DFT results

- Zr2SSeTe2 (space group P3m1), +1.6% uniaxial strain along [11-20]: optB88-vdW theoretical bandgap energy 0.00 eV
- Na3H2At (space group I4/mmm, no. 139): hybrid DFT (HSE06) theoretical bandgap energy 4.21 eV